{"formula": "IrCu", "sg": "P4/nmm, No. 129", "xc": "MS0", "mean density of states in a window of roughly ±0.2 eV centred on E_F [states/eV per atom]": 0.654, "avg. Fermi velocity v_F [10⁵ m/s]": 3.575}
{"formula": "La2Au3Sb", "sg": "Pmm2, No. 25", "xc": "vdW-DF-C09", "theoretical bandgap [eV]": 0.00}
{"formula": "Pd2PtSn4", "sg": "C2/m, No. 12", "xc": "HSE06 hybrid DFT", "enthalpy of formation [eV per atom]": -0.60}
{"formula": "TaNiGa", "sg": "F-43m", "case": "+2% biaxial strain in the (001) plane", "xc": "B1WC", "volume [Å^3/atom]": 15.5}
{"formula": "Al6P3As2Sb", "sg": "P3m1, No. 156", "xc": "r2SCAN meta-GGA", "volume [Å^3/atom]": 22.7}
{"formula": "Sc6YBiO12", "sg": "R-3, No. 148", "xc": "HSEsol", "C13 [GPa]": 131.8, "C33 [GPa]": 250.1, "C44 [GPa]": 75.25, "Poisson's ratio (Voigt–Reuss–Hill average)": 0.315, "polycrystalline longitudinal sound velocity [km/s]": 7.260, "polycrystalline shear wave velocity [km/s]": 3.776}
{"formula": "Ta4ZrNbW2Co4", "sg": "Amm2", "case": "+0.75% biaxial strain in the (001) plane", "xc": "DFT (PBEsol)", "volume [Å^3/atom]": 15.1}
{"formula": "HfZrPd4", "sg": "F-43m, No. 216", "xc": "DFT (PBEsol)", "volume [Å^3/atom]": 16.7}
{"formula": "MgHgS2", "sg": "I-42d", "xc": "DFT-LDA", "theoretical bandgap [eV]": 1.05}
{"formula": "tantalum diselenide", "sg": "R-3m, No. 166", "xc": "DFT-LDA", "lowest Γ-point phonon frequency excluding acoustic modes (imaginary reported as negative) [cm-1]": 156.0}
{"formula": "Ni2Ga2Sn", "sg": "P-3m1, No. 164", "case": "biaxial ε_∥ = -1.5%, (0001) plane", "xc": "HSE06 hybrid DFT", "volume [Å^3/atom]": 14.9}
{"formula": "Cu2CdHfSe2Te2", "sg": "Fmm2, No. 42", "xc": "DFT (PBEsol)", "arithmetic mean of the Voigt and Reuss shear moduli [GPa]": 7.98, "E_VRH [GPa]": 22.91, "Poisson's ratio (Voigt–Reuss–Hill average)": 0.435, "polycrystalline longitudinal sound velocity [km/s]": 3.247, "polycrystalline shear wave velocity [km/s]": 1.101}
{"formula": "CdZn4Se4Te", "sg": "Imm2", "xc": "DFT (PBEsol)", "remark": "doubtful", "orientationally averaged electronic relative permittivity ε_r,∞": 8.060, "mean κ_lat (T = 300 K) [W m⁻¹ K⁻¹]": 5.593, "average κ_L at room temperature (isotopically pure) [W m⁻¹ K⁻¹]": 5.745, "direction-averaged n(0)": 2.839}
{"formula": "KLiMgTe2", "sg": "I-4m2, No. 119", "xc": "r2SCAN meta-GGA", "cell length a [Å]": 4.541, "length of lattice vector c [Å]": 15.06, "density [g/cm^3]": 3.482, "mean NN distance [Å]": 3.012}
{"formula": "HfTiCSb", "sg": "P-6m2", "xc": "r2SCAN meta-GGA", "bulk resistivity at room temperature [μΩ-cm]": 29.5}
{"formula": "silver metaborate", "sg": "C2/m, No. 12", "xc": "GW (G0W0 from r2SCAN)", "theoretical direct gap E_g,dir [eV]": 3.707}